Calculated properties

OsO2F in No. 9
functional: r2SCAN+rVV10
calculated smallest valence-to-conduction band separation at the same k-point: 0.47 eV